First-principles data

Task: estimate the rigid-ion Morse (force field) result for SnSi3O8 (P2/m).
Answer: average volume per atom 9 Å³ per atom

As measured, unstrained PbFCl (matlockite, P4/nmm) has a refractive index of 2.1 (at 589 nm).
Task: estimate the DFT-PBEsol result for matlockite (PbFCl) (P4/nmm) (under uniaxial strain of -1.5% in the [001] direction).
Answer: lowest q = 0 optical phonon frequency ν_opt (minus sign if imaginary) 45.89 cm⁻¹, ⟨ε∞⟩ 4.814, mean long-wavelength refractive index 2.194 and linear birefringence (e-ray index minus o-ray index) -0.122

Q: What does DFT (r2SCAN) give for Ru3Ir (Pmm2) (-1.5% biaxial strain in the (010) plane)?
A: The lattice parameter a is 2.674 angstrom, the lattice parameter b is 4.327 angstrom, the lattice constant c is 4.638 angstrom, the ρ_calc is 15.33 g/cm^3, the avg. NN distance rNN is 2.656 angstrom and the minimum first-shell coordination distance d_min of Ir is 2.661 angstrom.

Task: estimate the DFT-PBE result for Zn2CdMgO4 (Pm) (-1.6% (001) biaxial strain).
Answer: lattice parameter a 5.340 angstrom, lattice parameter b 3.308 angstrom, lattice constant c 5.983 angstrom, ρ_calc 5.207 g/cm^3, avg. NN distance rNN 2.011 angstrom and minimum first-shell coordination distance d_min of Zn 1.955 angstrom